Computed values

formula	theory	interfacial work of separation [J/m^2]	shortest nearest-neighbour distance across the interface [angstrom]	work function of Sr₂Ru₃O₁₀ minus that of TiSi₂ [eV]
film of Sr₂Ru₃O₁₀(110) on TiSi₂(001) [Fddd]	r2SCAN+rVV10	4.23	1.65	2.09